First-principles data

compound & symmetry & system & method & remark & result \\
\hline
BeCdZn2S4 & R3m & P substituting for S (next to 1 Be and 3 Zn), 1 in 16 & r2SCAN+rVV10 & doubtful: it includes the strain energy of another functional's geometry & substitutional energy 2.77 eV \\
Fe₂MnNi₃ & P4/nmm, No. 129 & (101) facet, 9.9 Å film & DFT (PBEsol) & - & work function Φ 4.41 eV \\
Ta2SnO6 & C2/m & (010) surface, 7.7 Å film & HSE06 hybrid DFT & - & EA 2.55 eV \\
pyrite-type PbO2 & Pa-3 & Nb substituting for Pb, 1 in 16 & PET-OMat-S (machine-learned potential) & - & substitutional energy -6.10 eV \\
OSc₂Zr & Cmmm, No. 65 & (100) facet, 9.5 Å film & HSE06 hybrid DFT & doubtful: it includes the strain energy of another functional's geometry & surface energy 1.25 J/m² \\
Co₄Mn & I4/m, No. 87 & (110) facet, 11.6 Å film & BEEF-vdW & - & work function Φ 4.66 eV \\
ordered Al₁.₂₅Ga₀.₇₅GeO₅ & P1, No. 1 & - & r2SCAN meta-GGA & - & CBM effective mass 0.38 m₀ \\
ordered Mg₀.₅Zn₀.₅S₀.₆₂₅Se₀.₃₇₅ & P3m1, No. 156 & - & HSE06 hybrid DFT & - & theoretical widest band gap in the vicinity of the Fermi level 2.829 eV; theoretical E_LUMO − E_HOMO 2.829 eV \\